Calculated properties

* amorphous multicomponent oxide with In, Ga and Zn cations in a mole ratio of 3:1:1, O atom (neighbours Zn at 1.92 Å (which has 4 O), Zn at 1.94 Å (4 O), Zn at 1.96 Å (4 O), In at 2.17 Å (6 O); 2.98 Å from the defect) at an O vacancy (charge 0; the missing O was bonded to 2 In and 2 Zn; nearest metals In at 1.7 Å, Zn at 2.1 Å, In at 2.2 Å, Zn at 2.6 Å and Ga at 3.2 Å), smeared by 1 eV, energy axis anchored to the peak position measured for ZnO: r2SCAN with a full core hole (remark: not checked against measurements; a learned potential made the glass) O K-edge σ_abs at peak 1 of 2 1.14 Mb, X-ray absorption cross-section σ at the 2nd of 2 O K-edge peaks 0.41 Mb
* ZrGeTe (No. 129), at the r2SCAN equilibrium geometry: HSE06 + Boltzmann transport with a constant mean free path (remark: not checked against measurements) transverse Lorentz-force magnetoresistance Δρ/ρ (mean over three axes, B × MFP = 100 T nm) 3.9 %, transverse Lorentz-force magnetoresistance Δρ/ρ (mean over three axes, B × MFP = 1000 T nm) 130 %, orbital contribution to the longitudinal magnetoresistance at Bλ = 100 T nm, averaged over x, y and z 3.0 %, orbital contribution to the longitudinal magnetoresistance at Bλ = 1000 T nm, averaged over x, y and z 54 %
* amorphous SiO2 with 4.1 OH per nm², tris(acetylacetonato)ruthenium adsorbed on a full inhibitor layer of bis(dimethylamino)dimethylsilane (bound by SiMe2(NMe2)2 + H* → SiC4H12N* + C2H7N; 2.1 per nm²), 1.45 nm² cell: HSE06-D3(BJ)//r2SCAN+rVV10 (remark: not checked against measurements; crowded by its periodic images; one patch of a glass that a learned potential made; the slab has a lower form) molecular ΔE_ads (negative for binding) -0.94 eV
* dissociative ionization of gaseous Rh(CO)(NO) by electron impact to give Rh(NO) + CO⁺ + 2 e⁻: r2SCAN-D4//ωB97X-D3(BJ) (remark: not checked against measurements) 0 K thermochemical limit for the reaction 16.20 eV